We ran HSE06 on r²SCAN geometries on a Zn atom (bonded to 4 O; 3.63 Å from the defect) at interstitial H (charge +1; as a hydroxyl; nearest metals Zn at 2.4 Å, Zn at 2.5 Å, In at 2.6 Å, In at 2.9 Å and Zn at 2.9 Å) in a-InZnO (In:Zn = 1:3) (remark: such values missed their lab check; a learned potential made the glass; includes a lasting rearrangement of the glass) and found that its ⁶⁷Zn NQCC (C_Q) is 17.6 MHz.
When the Cl(O)–F(O) pair in α-Al₂O₃ in R3̄c, No. 167 (charge +1, spin 1/2, about C1 symmetry, nucleus: O with 4 Al at 1.87 to 1.99 Å, 3.9 Å from the atom with the most spin) is calculated with HSE06 (remark: this charge is never the stable one; the sign means little, as η is near 1), the electric quadrupole interaction constant eQV_zz/h of O-17 is 2.61 MHz and the EFG asymmetry (V_xx − V_yy)/V_zz is 0.96.